Simulation summary

| compound | space group | system | method | Eg (r²SCAN+G₀W₀+SOC) [eV] | conduction band edge spin splitting (r2SCAN+G0W0 with SOC) [eV] | energy of the lowest unoccupied d level above the conduction band minimum (G0W0 on r2SCAN, with SOC) [eV] |
|---|---|---|---|---|---|---|
| ZnMnTi2O6 | R3, #146 | start: r²SCAN | spin-polarised G0W0 from r²SCAN (with r²SCAN+U's spin-orbit coupling added) | 3.28 | 0.00 | 0.00 |
| O'3-NaNiO2 | - | start: r²SCAN | spin-polarised G0W0 from r²SCAN (with r²SCAN+U's spin-orbit coupling added) | 1.13 | 0.00 | 0.00 |
| NiGeTeO6 | P312, #149 | start: r²SCAN | spin-polarised G0W0 from r²SCAN (with r²SCAN+U's spin-orbit coupling added) | 3.85 | 0.00 | 1.24 |
| NaCaMnO4 | Cmcm, #63 | start: r²SCAN | spin-polarised G0W0 from r²SCAN (with PBEsol+U's spin-orbit coupling added) | 3.72 | 0.00 | 0.00 |
| MnV2O5 | Cmcm | start: r²SCAN | spin-polarised G0W0 from r²SCAN (with r²SCAN+U's spin-orbit coupling added) | 2.90 | 0.00 | 0.00 |
| MgVO3 | Cmcm, #63 | start: r²SCAN | spin-polarised G0W0 from r²SCAN (with r²SCAN+U's spin-orbit coupling added) | 3.59 | 0.00 | 0.00 |
| NiGeO3 | R-3 | start: r²SCAN | spin-polarised G0W0 from r²SCAN (with r²SCAN+U's spin-orbit coupling added) | 4.23 | 0.00 | 0.82 |